First-principles data

4H-SiC (P63mc), B on C's site next to interstitial F, 4H polytype, charge +1, spin 1/2, on the quasi-cubic site of C, about Cs symmetry, nucleus: C with 4 Si at 1.87 to 1.92 Å, 3.15 Å from the atom with the most spin, mean of 2 alike
functional: DD-PBE0 on HSE06 geometries
carbon-13 contact hyperfine coupling: 2.36 MHz
b(¹³C) (where A∥ = a + 2b): 3.78 MHz
local spin population from Voronoi analysis: 0.031 electrons